Simulation summary

Sr5Pt2Sn in I4/mcm; DFT-r2SCAN; Pt–Pt nearest-neighbor distance: 2.78 Å; shortest Sr–Pt distance: 3.19 Å; shortest Sr–Sn distance: 3.53 Å
K2NpTaO6 in Fm-3m; DFT-r2SCAN; shortest Ta–O distance: 1.99 Å; shortest Np–O distance: 2.14 Å; shortest K–O distance: 2.93 Å
Rb2NaOBr in P4/mmm; r2SCAN+rVV10; shortest Na–O distance: 2.20 Å; shortest Rb–O distance: 2.80 Å; shortest Rb–Br distance: 3.56 Å
Li3Sc2PaS6 in C2/m; DFT-r2SCAN; shortest Li–S distance: 2.59 Å; shortest Sc–S distance: 2.62 Å; shortest Pa–S distance: 2.72 Å
alpha-NaCuPO4; DFT-r2SCAN; shortest P–O distance: 1.53 Å; shortest Cu–O distance: 1.91 Å; shortest Na–O distance: 2.42 Å
Ti12Sb3Te in Pmmm; DFT-r2SCAN; Ti–Ti nearest-neighbor distance: 2.58 Å; shortest Ti–Sb distance: 2.90 Å; shortest Ti–Te distance: 2.91 Å
Li4Ni7O14 in P-1; r2SCAN+U; shortest Ni–O distance: 1.84 Å; shortest Li–O distance: 2.05 Å
K3Ag2VCl9 in P-3m1; r2SCAN+U+rVV10; shortest V–Cl distance: 2.38 Å; shortest Ag–Cl distance: 2.52 Å; shortest K–Cl distance: 3.45 Å
C8H16Mn3N6O16 in P-1; r2SCAN+U+rVV10; shortest O–H distance: 0.97 Å; shortest C–O distance: 1.24 Å; N–N nearest-neighbor distance: 1.33 Å; shortest C–N distance: 1.34 Å; shortest Mn–O distance: 2.13 Å
K2PdO3 in P6_3/mcm; DFT-r2SCAN; shortest Pd–O distance: 2.05 Å; shortest K–O distance: 2.69 Å
RbK3Cd2Pb2 in Pm; DFT-r2SCAN; shortest Cd–Pb distance: 2.85 Å; shortest K–Pb distance: 3.75 Å; shortest Rb–Pb distance: 3.82 Å
TiMn2B2 in I4/mmm; DFT-r2SCAN; B–B nearest-neighbor distance: 1.73 Å; shortest Mn–B distance: 2.17 Å; shortest Ti–B distance: 2.52 Å
Rh5GaAl2 in Pbam; DFT-r2SCAN; shortest Rh–Ga distance: 2.45 Å; shortest Rh–Al distance: 2.52 Å
TaMnP in P-62m; DFT-r2SCAN; shortest Mn–P distance: 2.35 Å; shortest Ta–P distance: 2.58 Å
Ti5RhPt4 in P4/mmm; DFT-r2SCAN; shortest Ti–Rh distance: 2.68 Å; shortest Ti–Pt distance: 2.78 Å
Y3SeBr7 in P3m1; r2SCAN+rVV10; shortest Y–Se distance: 2.75 Å; shortest Y–Br distance: 2.80 Å